Computed values

PET-OMAD-S (machine-learned potential) gives antifluorite Na2S a formation energy per atom of -1.1 eV atom⁻¹. When it is measured, the formation enthalpy is -372 kJ/mol (cubic, 298 K).

HSE06 gives tetragonal Ga4PAs2Sb (I-4) a formation energy per atom of -0.4 eV atom⁻¹.

PBEsol predicts that monoclinic SnGe3C2 (Cm) has a formation energy per atom of 0.5 eV atom⁻¹.

PBEsol predicts that orthorhombic Zn2SeTe (Pmn2_1) has a formation energy per atom of -0.5 eV atom⁻¹.